Calculated properties

## Ni2Si (Pnma), freestanding [100]-oriented nanowire, 0.47 nm in diameter,, 8-atom Ni5Si3 repeat unit
PBEsol on rescaled r²SCAN geometries results
remark: functionals differ widely on its moments
electronic density of states at the Fermi energy, N(EF): 0.875 states/(eV atom)

## TiSi2 (Fddd), sulfur atoms randomly occupying silicon lattice sites, c = 2.9/100 per lattice site, or 4% relative to Si sites only
r²SCAN on PBEsol geometries results
electronic density of states at the Fermi energy, N(EF): 0.29 states/(eV atom)

## OsSi (Pm-3m), freestanding [111]-oriented nanowire, 0.44 nm in diameter,, 6-atom Os3Si3 repeat unit
r2SCAN results
remark: magnetic here, unlike the bulk, perhaps spuriously
electronic density of states at the Fermi energy, N(EF): 0.490 states/(eV atom)

## CoSi (P213), suspended (100)-oriented film, 0.66 nm in thickness,, 12 atomic planes, top and bottom both Co/Si-terminated, each 0.87 Å from the next Co/Si layer inward as cut, ordered overlayer of 5.2 Cl adatoms per nm² on the upper surface
PBEsol on rescaled r²SCAN geometries results
remark: a lower magnetic state may have been missed; functionals differ widely on its moments
N(EF) per atom of the conductor: 0.889 states/(eV atom)

## CoSi2 (Fm-3m), cobalt atoms randomly occupying silicon lattice sites, 12.1 per 100 lattice sites, i.e. 18% of the Si sublattice, ferromagnetic initialization
r²SCAN on PBEsol geometries results
remark: this functional tends to overestimate metals' moments
electronic density of states at the Fermi energy, N(EF): 0.41 states/(eV atom)

## TaC (Fm-3m), suspended (100)-oriented film, 1.79 nm in thickness,, number of atomic layers N = 8
PBEsol + non-self-consistent spin-orbit coupling on rescaled r²SCAN geometries results
electronic density of states at the Fermi energy, N(EF): 0.329 states/(eV atom)

## Al (Fm-3m), silver atoms randomly occupying aluminum lattice sites, 2.9 defects per 100 lattice sites
r²SCAN on PBEsol geometries results
electronic density of states at the Fermi energy, N(EF): 0.37 states/(eV atom)